Simulation summary

PBE+D3 predicts that the (110) facet of NaS2 (sodium tetrasulfide) (I-42d) (3.4 Å thin film) has an ionization potential of 5.25 eV.

r²SCAN predicts that TiMo2SnS8 (C2/m) has a lattice constant a of 11.79 Å, a lattice constant b of 6.646 Å, a lattice constant c of 7.400 Å, a density of 4.140 g/cm³, a mean distance to the nearest neighbour of 2.431 Å and a β of the conventional cell of 121.7 °.

GGA-PBEsol gives CsFe2As2(101) (I4/mmm) (3.6 Å thin film) a density of states within about 0.2 eV of the Fermi level of 0.699 states/eV per atom, a spin polarisation near the Fermi level of -68.88 % and a largest spin moment on one atom of 2.106 μB.

HSE06@PBE predicts that MgCd2HgSe4(010) (Cm) (6.4 Å thin film) has a computed band gap of 2.31 eV.

PET-OMat-S (machine-learned potential) gives TiPdSi2 (P21/m) a bulk modulus of 138 GPa.

GGA-PBE predicts that LaAuAl3 (I4mm) (remark: doubtful: it includes the strain energy of another functional's geometry) has a formation energy of -0.67 eV per atom.

GGA-PBEsol predicts that a neutral Sb-on-Sn antisite defect (Sb_Sn) (site 3 of 3) in Ag10Cu2Sn3Sb (Pm) (32-atom supercell, elemental reference states) has a formation energy of 0.26 eV.

GGA-PBE predicts that BiSbSe3(010) (Cc) (7.5 Å thin film) has an electron affinity of 3.81 eV.